DFT results

gaseous SnCl2(OEt), name: dichloro(ethoxo)tin by ωB97X-D3(BJ) => highest chlorine atomic spin population (Hirshfeld) 0.14, Hirshfeld spin population on the ethoxy ligand 0.17
gaseous SiCl3(OPh)⁻, doublet, anion of: trichloro(phenoxy)silane by ωB97X-D3(BJ) => highest chlorine atomic spin population (Hirshfeld) 0.19, Hirshfeld spin population on the phenoxo ligand 0.03
gaseous MoCl3(OtBu)⁺, doublet, cation of: (tert-butoxo)trichloromolybdenum by ωB97X-D3(BJ) => highest chlorine atomic spin population (Hirshfeld) 0.10, Hirshfeld spin population on the tert-butoxide ligand 0.03
gaseous TaCl4(NC4H8)⁻, doublet, anion of: tetrachloro(pyrrolidino)tantalum by ωB97X-D3(BJ) => highest chlorine atomic spin population (Hirshfeld) 0.06, Hirshfeld spin population on the pyrrolidino ligand 0.06
gaseous ZrCl4(OMe2)⁺, doublet, cation of: tetrachloro(dimethyl ether)zirconium by ωB97X-D3(BJ) => highest chlorine atomic spin population (Hirshfeld) 0.53, Hirshfeld spin population on the dimethyl ether ligand 0.00
gaseous HfCl3(OEt)⁻, doublet, anion of: trichloro(ethoxo)hafnium by ωB97X-D3(BJ) => highest chlorine atomic spin population (Hirshfeld) 0.04, Hirshfeld spin population on the ethoxy ligand 0.04
gaseous LaCl2(NCO)⁺, doublet, cation of: dichloro(isocyanato)lanthanum by ωB97X-D3(BJ) => highest chlorine atomic spin population (Hirshfeld) 0.32, Hirshfeld spin population on the isocyanato ligand 0.68
gaseous HfCl4(NMe3)⁻, doublet, anion of: tetrachloro(trimethylamine)hafnium by ωB97X-D3(BJ) => highest chlorine atomic spin population (Hirshfeld) 0.07, Hirshfeld spin population on the trimethylamine ligand 0.07